First-principles data

With PBEsol, we obtain for CoNiAl2(010) (space group Pmc2_1) (9.8 Å film) an electronic density of states near the Fermi level (within about 0.2 eV) of 0.532 states/eV per atom.
Calculations on a sheet of YTaSe6 (space group Pm) (1 layer) with PBE+D3(BJ) yield an electronic density of states near the Fermi level (within about 0.2 eV) of 0.231 states/eV per atom.
Calculations on ordered Ta0.5Nb0.5B (space group Amm2) with PBEsol yield an electronic density of states near the Fermi level (within about 0.2 eV) of 0.225 states/eV per atom, a shear modulus (VRH average) of 221.1 GPa and a Young's modulus (Voigt–Reuss–Hill average) of 529.8 GPa.
Calculations on the (110) surface of In (space group Im-3m) (15.8 Å film) with PBEsol yield an electronic density of states near the Fermi level (within about 0.2 eV) of 0.518 states/eV per atom.
With PBE, we obtain for a 2D form of 1T-PtSe2 (5 layers) an electronic density of states near the Fermi level (within about 0.2 eV) of 0.208 states/eV per atom.
Calculations on a (0001) film of Sb (about 11 Å thick) with PBE (remark: doubtful) yield an electronic density of states near the Fermi level (within about 0.2 eV) of 0.061 states/eV per atom.
Calculations on Ti2CN (space group P4/mmm) with LDA yield an electronic density of states near the Fermi level (within about 0.2 eV) of 0.312 states/eV per atom and a mean carrier speed at the Fermi energy of 5.998 10⁵ m/s.
Calculations on PtPdGeSi (space group P21/m) with r2SCAN yield an electronic density of states near the Fermi level (within about 0.2 eV) of 0.269 states/eV per atom.
With PBEsol, we obtain for Ni3Te2(010) (space group P2_1/m) (5.6 Å film) an electronic density of states near the Fermi level (within about 0.2 eV) of 0.863 states/eV per atom.
With r2SCAN, we obtain for Fe2CoNi (space group P4/mmm) an electronic density of states near the Fermi level (within about 0.2 eV) of 0.945 states/eV per atom, a mean carrier speed at the Fermi energy of 3.060 10⁵ m/s, a spin polarization near the Fermi level of -70.89 % and a largest on-site spin moment of 2.927 μB.
With PBE, we obtain for In3Te4 (space group R-3m) an electronic density of states near the Fermi level (within about 0.2 eV) of 0.237 states/eV per atom.
Calculations on the (11-20) surface of CuZnSe2 (space group R3m) (7.8 Å film) with LDA yield an electronic density of states near the Fermi level (within about 0.2 eV) of 0.557 states/eV per atom.
Calculations on In3AuSn (space group Cm) with PBEsol yield an electronic density of states near the Fermi level (within about 0.2 eV) of 0.372 states/eV per atom.
Calculations on Hf2TiC3(001) (space group Immm) (9.6 Å film) with r2SCAN yield an electronic density of states near the Fermi level (within about 0.2 eV) of 0.205 states/eV per atom.
Calculations on FeCoB2(010) (space group Pmc2_1) (11.7 Å film) with PBEsol yield an electronic density of states near the Fermi level (within about 0.2 eV) of 0.730 states/eV per atom, a spin polarization near the Fermi level of -38.81 % and a largest on-site spin moment of 2.056 μB.
Calculations on MnPdNiAl(110) (space group P4mm) (6.3 Å film) with PBE yield an electronic density of states near the Fermi level (within about 0.2 eV) of 0.471 states/eV per atom, a spin polarization near the Fermi level of -9.82 % and a largest on-site spin moment of 3.821 μB.